monoclinic La6As3P2Te (C2/m) was studied in r²SCAN+rVV10, where its average La Bader charge equals 1.66 e, its average As Bader charge equals -1.71 e, its average P Bader charge equals -1.78 e and its average Te Bader charge equals -1.29 e.

orthorhombic Al2MnTi8 (Immm) was studied in r²SCAN, where its average Ti Bader charge equals 0.65 e, its average Mn Bader charge equals -2.20 e and its average Al Bader charge equals -1.51 e.

Within r²SCAN+U, Zn3Fe2Al4O12 (C2/m) is found to have an average Zn Bader charge of 1.34 e, an average Fe Bader charge of 1.92 e, an average Al Bader charge of 2.58 e and an average O Bader charge of -1.52 e.

Au3InSn (Pmmn) was studied in r²SCAN, where its average Au Bader charge equals -0.53 e, its average In Bader charge equals 0.81 e and its average Sn Bader charge equals 0.77 e.

tetragonal Rh9NbTa2 (P4/mmm) was studied in r²SCAN, where its average Ta Bader charge equals 1.59 e, its average Nb Bader charge equals 1.50 e and its average Rh Bader charge equals -0.52 e.

rhombohedral Pt3Li2Sb2 (R3m) was studied in r²SCAN, where its average Li Bader charge equals 0.87 e, its average Pt Bader charge equals -0.96 e and its average Sb Bader charge equals 0.57 e.

tetragonal ScAgTe2 (P-42_1m) was studied in r²SCAN+rVV10, where its average Ag Bader charge equals 0.11 e, its average Sc Bader charge equals 1.70 e and its average Te Bader charge equals -0.90 e.

orthorhombic InMn2Hf2 (Cmmm) was studied in r²SCAN, where its average Hf Bader charge equals 1.07 e, its average Mn Bader charge equals -0.68 e and its average In Bader charge equals -0.77 e.